Formula  Symmetry  System  Theory  Computed energy band gap [eV]
UReB3  P63/mmc  +3.6% biaxial strain in the (0001) plane, other dimensions held  r2SCAN+SOC  0.00
Mg4Hg2STe5  P3m1  under 1 GPa pressure  HSE06  0.00